[r²SCAN] (105)-oriented Ga3PtRu surface (I4mm, No. 107): surface energy = 1.31 J/m2
[r²SCAN] (0001)-oriented GaBe17Cu6 surface (R3m, No. 160): surface energy = 1.66 J/m2
[r²SCAN] BiSbO3 (Pna21), (021) surface: surface energy = 0.31 J/m2
[r2SCAN+rVV10] (0001)-oriented Ga3Pt2 surface (R-3m, No. 166): surface energy = 0.58 J/m2
[r²SCAN] (110)-oriented Au2Ta surface (I4/mmm, No. 139): surface energy = 1.10 J/m2
[r2SCAN+U] Mg2VF6 (P42/mnm), (110) surface: surface energy = 0.77 J/m2
[r²SCAN] (001)-oriented Pt3W surface (I4/mmm, No. 139): surface energy = 2.15 J/m2
[r²SCAN] (111)-oriented Al2Sc6N surface (Fm-3m, No. 225): surface energy = 1.29 J/m2
[r²SCAN] full-Heusler Fe2TiGe (Fm-3m), (311) surface, no spin: surface energy = 3.11 J/m2
[r2SCAN+rVV10] (001)-oriented BiAu3Pt2Pd4 surface (P4mm, No. 99): surface energy = 1.34 J/m2
[r²SCAN] NiZnAs (P-43m), (210) surface, no spin: surface energy = 0.90 J/m2
[r2SCAN+rVV10] (10-12)-oriented ZnCdLiTe3 surface (P-3m1, No. 164): surface energy = 0.22 J/m2
[r²SCAN] (110)-oriented IrY2Ge6 surface (Cmce, No. 64): surface energy = 1.25 J/m2
[r²SCAN] (10-10)-oriented Hf2HgYN2 surface (P6_3/mmc, No. 194): surface energy = 1.57 J/m2
[r²SCAN] (211)-oriented PbCs2Te2 surface (Ibam, No. 72): surface energy = 0.15 J/m2
[r²SCAN] (107)-oriented Os10Ta3Hf2Sc5 surface (I4/mmm, No. 139): surface energy = 3.10 J/m2